Simulation summary

Formula & Symmetry & System & Method & Remark & Result \\
\hline
baddeleyite-type HfO2 & - & Ta_Hf–Zr_Hf complex, charge -1, spin 1, about C1 symmetry, nucleus: Hf with 7 O at 2.06 to 2.24 Å, 4.04 Å from the atom with the most spin & hybrid DFT (HSE06) & - & integrated spin magnetization in the atom's Voronoi volume 0.009 electrons; d-projected spin magnetization within the atom's PAW sphere 0.009 electrons \\
3C-SiC & F-43m & Au on Si's site, 3C polytype, charge 0, spin 3/2, about Td symmetry, nucleus: Si with 4 C at 1.88 to 1.89 Å, 6.18 Å from the atom with the most spin, mean of 12 alike & hybrid DFT (HSE06) & - & integrated spin magnetization in the atom's Voronoi volume 0.004 electrons; spin-up minus spin-down p occupation in the atom's PAW sphere 0.002 electrons; d-projected spin magnetization within the atom's PAW sphere 0.001 electrons \\
zinc-blende SiGe & - & Cr_Si center, an ordered alloy, charge -1, spin 3/2, about C3v symmetry, nucleus: Cr with 4 Ge at 2.45 to 2.46 Å, part of the defect and with the most spin & r2SCAN on HSE06 geometries & may be spin-contaminated & integrated spin magnetization in the atom's Voronoi volume 3.468 electrons \\
m-ZrO2 & - & Nb_Zr–Va_O complex, charge -2, spin 1/2, on the O site with 4 Zr at a mean 2.21 Å, about C1 symmetry, nucleus: O with 2 Zr at 2.02 to 2.04 Å and 1 Nb at 2.07 Å, 2.07 Å from the atom with the most spin & r2SCAN on HSE06 geometries & - & integrated spin magnetization in the atom's Voronoi volume 0.043 electrons \\
hafnium zirconium oxide (HfZrO4) & Pc & Ta_Hf center, polar orthorhombic phase, Hf and Zr in alternate (001) planes, charge 0, spin 1/2, about C1 symmetry, nucleus: Ta with 7 O at 2.03 to 2.27 Å, part of the defect and with the most spin & DD-PBE0 on HSE06 geometries & - & integrated spin magnetization in the atom's Voronoi volume 0.681 electrons \\
zinc-blende GaP & F-43m & Te_P–H_i complex, charge +1, spin 1/2, about Cs symmetry, nucleus: Ga with 4 P at 2.36 to 2.62 Å, with the most spin & PBEsol on HSE06 geometries & this charge is never the stable one & integrated spin magnetization in the atom's Voronoi volume 0.220 electrons \\
C & Fd-3m & B on C's site next to O on C's site, charge 0, spin 1/2, about Cs symmetry, nucleus: C with 4 C at 1.48 to 1.54 Å, 1.48 Å from the atom with the most spin, mean of 2 alike & r2SCAN on HSE06 geometries & - & integrated spin magnetization in the atom's Voronoi volume -0.008 electrons \\
Si-I & - & Sn_Si–Co_i complex, charge +1, spin 1, about C2v symmetry, nucleus: Si with 3 Si at 2.34 to 2.37 Å, 1 Co at 2.49 Å and 1 Sn at 2.57 Å, 2.49 Å from the atom with the most spin, mean of 2 alike & DD-PBE0 on HSE06 geometries & - & integrated spin magnetization in the atom's Voronoi volume 0.046 electrons \\
zinc-blende GaAs & F-43m & gallium-site vanadium, charge -1, spin 3/2, about C3v symmetry, nucleus: Ga with 4 As at 2.44 to 2.47 Å, 3.98 Å from the atom with the most spin, mean of 6 alike & r2SCAN on HSE06 geometries & - & integrated spin magnetization in the atom's Voronoi volume 0.012 electrons \\
zinc-blende InP & F-43m & Pt on In's site, charge +1, spin 1, about Cs symmetry, nucleus: P with 1 Pt at 2.35 Å and 3 In at 2.59 to 2.63 Å, 2.35 Å from the atom with the most spin, mean of 2 alike & PBEsol on HSE06 geometries & the ground state is unsure & integrated spin magnetization in the atom's Voronoi volume 0.179 electrons \\
wurtzite AlN & P63mc & Si_Al–Ti_Al complex, charge 0, spin 1, about C1 symmetry, nucleus: Si with 4 N at 1.72 to 1.79 Å, part of the defect, 3.17 Å from the atom with the most spin & PBEsol on HSE06 geometries & - & integrated spin magnetization in the atom's Voronoi volume 0.021 electrons \\
bixbyite Y2O3 & - & N_O–Va_Y complex, charge +1, spin 1/2, on the Y site with 6 O at a mean 2.28 Å, about C1 symmetry, nucleus: Y with 6 O at 2.16 to 2.80 Å, 3.72 Å from the atom with the most spin & PBEsol on HSE06 geometries & - & integrated spin magnetization in the atom's Voronoi volume 0.004 electrons \\
beta-Si3N4 & - & Ir_i center, charge -2, spin 1/2, about C3h symmetry, nucleus: Si with 4 N at 1.71 to 1.74 Å, 3.98 Å from the atom with the most spin, mean of 6 alike & PBEsol on HSE06 geometries & this charge is never the stable one & integrated spin magnetization in the atom's Voronoi volume 0.003 electrons \\
diamond-cubic Ge & - & N_Ge–Va_Ge complex, at the measured lattice, charge -2, spin 1/2, about Cs symmetry, nucleus: Ge with 4 Ge at 2.45 to 2.47 Å, 4.32 Å from the atom with the most spin, mean of 2 alike & PBEsol on HSE06 geometries & probably depends on the cell's size; sensitive to the k-mesh & integrated spin magnetization in the atom's Voronoi volume 0.015 electrons \\
BN & F-43m & vanadium (V, which isn't a vacancy) on B's site, charge +1, spin 1/2, about D2d symmetry, nucleus: V with 4 N at 1.79 Å, part of the defect and with the most spin & PBEsol on HSE06 geometries & not a gapped ground state in this method & integrated spin magnetization in the atom's Voronoi volume 0.898 electrons \\
HfSiO4 & I41/amd & N_O–Si_Hf complex, charge -2, spin 1/2, about C1 symmetry, nucleus: Hf with 7 O at 2.12 to 2.29 Å and 1 N at 2.15 Å, 3.05 Å from the atom with the most spin & PBEsol on HSE06 geometries & - & integrated spin magnetization in the atom's Voronoi volume 0.005 electrons \\